First-principles data

Task: estimate the HSE result for a Ga DB backed by three N atoms near the interface of SiO₂ with the polar faces of Al₀.₂₅Ga₀.₇₅N (0.6 Å into the Al0.25Ga0.75N from interface 1, the metal face, (0001), of Al0.25Ga0.75N against SiO2, total charge 0, reaction: among the atoms of Ga-H + H′2, a step that breaks Ga-H and H-H and forms Ga-O and H-H) (remark: one path at one site in one model; a more direct path may be much lower; the H2 is bound to the site; not checked against measurements).
Answer: energy of the transition state relative to the neutral passivated site alone and H2 in the gas 0.39 eV

Q: What does r2SCAN+rVV10 give for a Ga dangling bond with two As and one O back-bond near the Al₂O₃/cation-terminated In₀.₅Ga₀.₅As(001) interface (0.5 Å into the In0.5Ga0.5As from interface 2, the lower cation-terminated (001) face of In0.5Ga0.5As against Al2O3, total charge 0, reaction: among the atoms of Ga-H + H′2, a step that breaks In-H and H-H and forms Ga-H, In-O and H-H) (remark: one path at one site in one model; a more direct path may be much lower; not checked against measurements)?
A: The energy of the transition state relative to the neutral passivated site alone and H2 in the gas is 0.79 eV.

Task: estimate the HSE result for an N dangling bond (backed by two Si) near the interface of Si₃N₄ on the polar faces of Al₀.₂₅Ga₀.₇₅N (2.4 Å into the amorphous Si3N4 from interface 2, the N face, (000-1), of Al0.25Ga0.75N against Si3N4, total charge 0, reaction: N-H + H′2 → N-H′ + HH′) (remark: one path at one site in one model; an end point may not be fully relaxed; more than one step, with one saddle converged; not checked against measurements).
Answer: energy of the transition state relative to the neutral passivated site alone and H2 in the gas 1.54 eV